Simulation summary

crystal  space group  case  method  remark  relaxation energy (charge +1, from the geometry of charge 0) [eV]  relaxation energy (charge 0, from the geometry of charge +1) [eV]
HfO₂ (hafnium oxide)  Pca2₁  nitrogen substituting for oxygen, at the O site with 3 Hf neighbors (average distance 2.10 Å), spin moment 0 μB in the +1 charge state and 1 μB in the 0 charge state  DD-r2SCAN  a lower electronic state was found; such values missed their lab check  2.11  4.51